Calculated properties

Task: estimate the r2SCAN result for Co-segregated Mo(001)/TiN(001) coincidence interface (on the most strongly compressed Mo site, 0.79 nm²/solute, 8:9 matched surface cells, rotated 45°, TiN strained by -0.7%/-0.7%) (remark: not checked against measurements; an idealized interface, with no sites tried inside the TiN).
Answer: segregation energy relative to a substitutional site in bulk Mo (negative = favorable segregation) -0.79 eV

Task: estimate the ωB97M-V//ωB97X-D3(BJ) result for TeF₃⁻ formation by electron attachment to gas-phase TeOF₃ with loss of a neutral oxygen atom (remark: not checked against measurements).
Answer: thermochemical threshold E_th(0 K) -0.11 eV

Q: What does HSE06 ΔSCF on r²SCAN geometries give for a Ga atom (neighbours O at 1.79, 1.83, 1.85 and 1.99 Å; nearest metal Ga at 2.72 Å; 3.15 Å from the defect) at an O vacancy (charge +2; the missing O was bonded to 2 In and 1 Ga; nearest metals In at 2.6 Å, In at 2.6 Å, Zn at 2.8 Å, In at 2.9 Å and Ga at 3.1 Å) in InGaZnO₄ (amorphous, quench rate = 270 K/ps) (remark: not checked against measurements; a learned potential made the glass; without the cell's charged background, about 0.2 eV higher per unit of positive charge)?
A: The ΔBE(Ga 2p) relative to the Ga mean in the defect-free film is 0.92 eV.

Q: What does r2SCAN give for an unsupported 1.02-nm-thick nanosheet with (001) faces, made of intermetallic TiAl (space group P4/mmm, No. 123) (slab of 5 atomic layers with two Al-terminated surfaces, Miller indices based on the 4-atom cell) (remark: this method missed its lab check on elements' work functions)?
A: The work function is 4.09 eV.

Q: What does HSE06 (relaxed in HSE06) give for an interstitial O₂ molecule in a-InZnO with In:Zn = 1:5 (Fermi level at the CBM, referenced to gas-phase O₂) (remark: a learned potential made the glass; not checked against measurements, and a related check on crystals missed; without dispersion; the sites that gave a value needn't be typical)?
A: The standard deviation σ of ΔE_f(q = 0) over sites adjoining voids is 0.38 eV.

Q: What does harmonic transition-state theory on r²SCAN+rVV10//rev-vdW-DF2 give for CH₂CH(CH)O(ads) → CH₂CH(C)O(ads) + H(ads) on the Rh(211) surface (remark: the same calculation in rev-vdW-DF2 missed its lab check on barriers; the slab's lower magnetic state isn't used)?
A: The log10 k_fwd (s⁻¹) at 200 °C is 9.2, the log10 k_fwd (s⁻¹) at 300 °C is 10.0, the log10 k_fwd (s⁻¹) at 400 °C is 10.5 and the 300 °C reverse rate constant per site at unit coverages, log10(k/s⁻¹) is 4.5.

Q: What does PBE0-D3(BJ) on r²SCAN+rVV10 geometries give for one N2 molecule in BPSG with an atomic ratio B:P:Si = 3:2:14 (modeled as Si₂₈B₆P₄O₇₅) (lowest-energy site in one cell, centered 3.05 Å from the nearest atom of the pristine glass, shortest contact N–O 2.91 Å) (remark: not checked against measurements; the glass is a bond-switching model)?
A: The binding energy of the dissolved species in the host (free gas as zero, negative if bound) is -0.21 eV.

Q: What does r²SCAN-D4//PBE0-D3(BJ) give for the gas-phase reaction IrCp(CO)(NCMe) → IrCp(CO) + MeCN (NCMe: acetonitrile) (remark: not checked against measurements; a ground state's spin is unsure)?
A: The reaction enthalpy for bond cleavage at 298 K is 158.8 kJ mol⁻¹.

Task: estimate the r²SCAN+rVV10 result for a gain peak (mostly the Si-H stretch of SiH bonded to four Si) in the infrared difference spectrum (after less before, reacting groups only, field normal to the surface, 20 cm-1 line width) of the step BH3(g) → BH2* + H* (at an adatom and the nearest rest atom (bare Si and bare Si)) on clean Si(111)-2×2 with adatoms (1.5 nm² supercell) (remark: the product may have lower forms).
Answer: harmonic wavenumber 2120 cm-1

Q: What does ωB97M-V//ωB97X-D3(BJ) give for HNCO⁺ → HNC⁺ + O (gas phase) (parent molecule: isocyanic acid) (remark: not checked against measurements)?
A: The fragmentation energy at 0 K is 6.44 eV.

Q: What does rev-vdW-DF2//r²SCAN+rVV10 give for the reaction Br(g) → Br(surface) on initially bare Ge(100), with buckled dimers (p(2×2)), after adsorbing 3.1 Br per nm² (1.28 nm² cell) (remark: r2SCAN+rVV10 missed its lab check on metals)?
A: The mean energy of reaction for building up this coverage from zero is -3.00 eV.

Task: estimate the r²SCAN on r²SCAN+rVV10 geometries result for a surface Hf atom (bonded to 6 O, and to F of the adsorbate; 0.9 Å below the adsorbate-free surface's top heavy atom; one of 3 alike) beside reacted F2 (split into 2 × F (on Hf)) on bare monoclinic HfO2(-111) (coverage 0.76 per nm²) (remark: other products may be lower).
Answer: Hf Bader charge (ground state) 2.65 e, Hf Bader charge (core-hole state, incl. hole charge) 2.79 e and CLS_max − CLS_min for Hf 4f7/2 over like atoms (initial state) 0.31 eV